Calculated properties

Task: estimate the MVS result for the (0001) surface of V3Ru2Fe2 [R-3m] (17.7 Å film) (remark: doubtful).
Answer: net magnetization 0.49 μ_B/atom

Q: What does PBEsol+D3 give for ordered Cs0.5Rb0.5S [Imm2, no. 44] (remark: doubtful: it includes the strain energy of another functional's geometry)?
A: The formation enthalpy is -1.04 eV/atom.

Q: What does MS2 give for Mg2PtS4 [Imma] (remark: doubtful: it includes the strain energy of another functional's geometry)?
A: The formation enthalpy is -0.96 eV/atom.

Task: estimate the PBEsol+DMFT result for Ni3O8 [R-3] (remark: not the ground state).
Answer: largest lasting magnetic moment of any d shell in the paramagnetic regime 1.254 μ_B and instantaneous d-shell moment (maximum over sites) 1.611 μ_B

Q: What does MACE-MPA-0+D3(BJ) (machine-learned potential) give for bismuth selenide chloride [P21/m, no. 11]?
A: The V/N is 29.7 A^3/atom.

Task: estimate the DFT-r2SCAN result for a neutral In-on-Ga antisite defect (In_Ga) (next to 2 As and 2 Sb) in AsGa2In5Sb6 [P1, no. 1] (28-atom cell, from the pure elements).
Answer: formation energy -0.19 eV

Task: estimate the DFT-PBEsol result for the (110) surface of V4MnAl [P4/mmm] (6.3 Å film) (remark: doubtful).
Answer: work function 4.70 eV

Q: What does DFT-PBEsol give for CdHf5Si4 [P4/m, no. 83] (middle pair)?
A: The D(E) averaged from about 0.4 eV below to about 0.4 eV above EF is 0.420 states/eV per atom.

Task: estimate the vdW-DF2 result for the neutral Cu vacancy (V_Cu) (next to 8 Al and 3 Pt) in Al6Cu2NiPt [P3m1, no. 156] (30-atom cell).
Answer: D(E) averaged from about 0.4 eV below to about 0.4 eV above EF 0.209 states/eV per atom

Q: What does HSE06+D3 give for a nanosheet of Hf2S3Se3Zr [P31m, no. 157] (1 layer)?
A: The calculated E_gap is 1.51 eV.

Q: What does HSE12s give for aluminium nitride (110) [P42/mnm, no. 136] (5.6 Å film)?
A: The valence band maximum below the vacuum level is 6.84 eV.
Experiment gives AlN (P63mc) an ionisation energy of 9.5 eV (air-exposed epitaxial film, unchanged after sputter and anneal, synchrotron ARUPS).

Q: What does DFT-PBEsol give for CoRh2W [Ama2, no. 40]?
A: The frequency of the lowest Γ-point optical mode (negative values denote imaginary frequencies) is 100.4 cm^-1.

Task: estimate the DFT-PBEsol result for Pb substituting for In (next to 3 Ag and 9 In) in Ag3In4Sn [P3m1] (1 in 16) (remark: doubtful).
Answer: D(E) averaged from about 0.4 eV below to about 0.4 eV above EF 0.378 states/eV per atom

Task: estimate the DFT-r2SCAN result for a Ni-for-vanadium substitution (Ni_V) (site 3 of 4) in O10SrV4 [P-1, no. 2] (1 in 8).
Answer: unit-cell edge length a 6.107 Å, cell parameter along the b axis 7.303 Å, lattice parameter c 9.005 Å, ⟨dNN⟩ (dopant site, 5-fold coordination) 1.946 Å and change in average atomic volume 0.124 %

Task: estimate the DFT (LDA) result for AuCuO2 [I4122, no. 98].
Answer: D(E) averaged from about 0.4 eV below to about 0.4 eV above EF 0.467 states/eV per atom

Task: estimate the r²SCAN+rVV10 result for Ba2O8Zr3 (110) [C2/m, no. 12] (11.5 Å film).
Answer: valence band maximum below the vacuum level 5.25 eV

Task: estimate the r²SCAN+SOC result for Si substituting for Al in Ta2NiAl3 [R-3m] (1 in 12).
Answer: energy of substitution -0.39 eV

Q: What does DFT-r2SCAN give for Ba8Ca (110) [I4/mmm, no. 139] (9.0 Å film)?
A: The work function is 2.28 eV.

Task: estimate the DFT-PBEsol result for F7KTl2 [Cmmm, no. 65].
Answer: formation enthalpy -2.03 eV/atom

Task: estimate the DFT-HSE06 result for AgAl2Ti (100) [I-4m2, no. 119] (5.8 Å film) (remark: doubtful: it includes the strain energy of another functional's geometry).
Answer: specific surface energy 1.65 J/m²

Q: What does DFT-r2SCAN give for the (10-10) surface of LaAg3Zn2 [P63/mmc] (3.9 Å film)?
A: The work function is 3.80 eV.

Q: What does DFT (LDA) give for Zr3MoAl2N2 [P3m1] (remark: doubtful: it includes the strain energy of another functional's geometry)?
A: The formation enthalpy is -1.11 eV/atom.

Q: What does HISS give for Fe2MnNi3 (010) [Amm2, no. 38] (3.4 Å film)?
A: The D(E) averaged from about 0.2 eV below to about 0.2 eV above EF is 0.143 states/eV per atom, the spin polarisation of the electronic states near the Fermi level is 98.43 % and the max. atomic spin moment ms is 4.404 μ_B.

Task: estimate the DFT-r2SCAN result for a neutral Sc vacancy in ScGe3 [Cmcm] (32-atom cell, Ge-rich).
Answer: formation energy 2.11 eV

Task: estimate the PET-OMat-S (machine-learned potential) result for Hf2ZrCo3 [P4/mmm] (remark: without LO-TO splitting).
Answer: highest-frequency Γ mode without LO–TO splitting 198 cm^-1

Q: What does DFT-PBEsol give for the (11-20) surface of Mn2AuC [R-3m] (7.2 Å film)?
A: The D(E) averaged from about 0.2 eV below to about 0.2 eV above EF is 0.632 states/eV per atom, the spin polarisation of the electronic states near the Fermi level is -29.76 % and the max. atomic spin moment ms is 2.647 μ_B.

Task: estimate the r²SCAN+rVV10 result for an O-for-N substitution (O_N) in GeInN2Ti4 [P-6m2, no. 187] (1 in 8).
Answer: D(E) averaged from about 0.4 eV below to about 0.4 eV above EF 0.548 states/eV per atom

Task: estimate the DFT-HSE06 result for AlNaSe2 (110) [I-42d, no. 122] (11.7 Å film).
Answer: ⟨dNN⟩ 2.474 Å, film thickness t from the outermost nuclear positions 10.34 Å and shortest interatomic contact 2.241 Å

Task: estimate the PET-MAD-S 1.6 (machine-learned potential) result for a Re-for-Ge substitution (Re_Ge) in A15 GeMo3 (1 in 8).
Answer: energy of substitution 0.81 eV

Task: estimate the PET-OMat-S (machine-learned potential) result for a Sc-for-Mg substitution (Sc_Mg) (site 2 of 2) in BiMgO3 [R3, no. 146] (1 in 8).
Answer: energy of substitution -2.95 eV

Task: estimate the SOGGA result for ordered Sn0.5Ge0.1Si0.4 [Cm, no. 8].
Answer: calculated widest gap in the density of states around EF 0.295 eV and calculated HOMO-LUMO energy gap ΔEHL 0.295 eV

Q: What does DFT-HSE06 give for a thin film exposing the (0001) face of Al3Ti4 (about 11 Å thick)?
A: The calculated E_gap is 0.00 eV.